Calculated properties

Q: What does r2SCAN shifted to the HSE06 gap give for PtZnBa3O6 (R-3c)?
A: The photon energy at which the direct absorption coefficient reaches 1 μm⁻¹ is 4.44 eV, the calculated onset energy in excess of the band gap Eg is 0.12 eV, the photon energy at which the direct absorption coefficient reaches 10 μm⁻¹ is 5.40 eV, the optical absorption coefficient for vertical transitions at a wavelength of 589 nm is 0.00 per μm and the ideal solar cell efficiency for a 0.5 μm thick absorber with direct absorption only is 0.0 %.

Task: estimate the r2SCAN+rVV10 shifted to the HSE06 gap result for Rb4Ge(P2S6)2 (C2/c).
Answer: static index of refraction (electronic only) 2.12, electronic contribution to the dielectric constant 4.51, refractive index at 589 nm 2.22, optical birefringence (λ → ∞) 0.179, Δn at 589 nm 0.209 and Abbe's number 16

Task: estimate the r²SCAN result for IrScAs (P-62m).
Answer: main component Vzz of the EFG tensor at Sc -1.29 ×10²¹ V/m², ηQ(Sc) 0.84, absolute value of the nuclear quadrupole coupling constant of scandium 6.85 MHz and frequency of the uppermost Sc NQR line 1.36 MHz

Q: What does r²SCAN give for CrZnN2 (I-42d)?
A: The imaginary dielectric function ε2 (interband only) at 3 eV is 4.0 and the imaginary dielectric function ε2 (interband only) at 5 eV is 9.3.

Q: What does r²SCAN give for Ir3Ti3Ge2Si (P-62m)?
A: The cell volume per atom is 15 A^3/atom.

Q: What does HSE give for ZnLiPO4 (R3)?
A: The calculated electronic band gap is 6.3 eV.

Task: estimate the HSE result for C14H16N2O3 (P-1).
Answer: calculated electronic band gap 3.4 eV

Task: estimate the r²SCAN result for Ta5Ti (Cmmm).
Answer: resistivity–mean free path product along the worst axis 9.04 ×10⁻¹⁶ Ω m²

Q: What does r2SCAN+U give for MnNbO3 (P-1)?
A: The B/G ratio is 2.76, the speed of sound (longitudinal) is 6.61 km s⁻¹, the transverse wave speed cT is 3.27 km s⁻¹, the average acoustic velocity is 3.67 km s⁻¹, the TD is 480 K and the κ_min is 1.4 W m⁻¹ K⁻¹.

Q: What does r2SCAN+U give for Ni2PdO4 (Cmmm)?
A: The elastic stiffness C44 is 72.6 GPa, the elastic stiffness C55 is 70.0 GPa and the elastic stiffness C66 is 65.8 GPa.

Task: estimate the r²SCAN result for Y4IrSeS2 (P2/m).
Answer: average QTAIM charge of Y 1.77 e, average QTAIM charge of Ir -2.41 e, average QTAIM charge of Se -1.52 e and average QTAIM charge of S -1.58 e

Q: What does r²SCAN give for GaBe2NaF8 (C2/m)?
A: The b-axis hole mass mh,b is 3.0 m0 and the hole effective mass at 16° from [101] is 14 m0.